Simulation summary

crystal; symmetry; system; functional; calculated E_g (direct) [eV]
Ba3Sn2GeF18; R32; -; vdW-DF2; 5.486
InGeS3; No. 162; -; LDA; 1.584
C17H15NO4; No. 1; under biaxial strain of +2% in the (001) plane; HSE06+D3(BJ); 3.381
CsKCu2C4; P4/mmm; -; r2SCAN; 1.939